Calculated properties

Q: What does r2SCAN+rVV10 give for C12H8Ag3N3O7 in P-1, no. 2?
A: The elastic constant (C44) is 5.0 GPa, the elastic constant (C55) is 7.7 GPa, the elastic constant (C66) is 7.8 GPa, the elastic constant (C14) is 0.2 GPa, the elastic constant (C15) is -4.1 GPa and the elastic constant (C16) is 0.8 GPa.

Q: What does r2SCAN+rVV10 give for Ba2CaIn2Bi4 in C2/m, no. 12?
A: The elastic constant (C11) is 50.9 GPa, the elastic constant (C12) is 21.7 GPa, the elastic constant (C13) is 18.2 GPa, the elastic constant (C22) is 56.5 GPa, the elastic constant (C23) is 34.7 GPa and the elastic constant (C33) is 36.0 GPa.

Q: What does r2SCAN meta-GGA give for Mg2Si2As3P in C2, no. 5?
A: The elastic constant (C11) is 110 GPa, the elastic constant (C12) is 54.3 GPa, the elastic constant (C13) is 35.3 GPa, the elastic constant (C22) is 112 GPa, the elastic constant (C23) is 50.0 GPa and the elastic constant (C33) is 124 GPa.

Task: estimate the r2SCAN meta-GGA result for Ca6MgAl in I4/mmm, no. 139.
Answer: elastic constant (C11) 41.8 GPa, elastic constant (C12) 7.6 GPa, elastic constant (C13) 19.5 GPa, elastic constant (C33) 30.1 GPa, elastic constant (C44) 22.4 GPa and elastic constant (C66) 17.2 GPa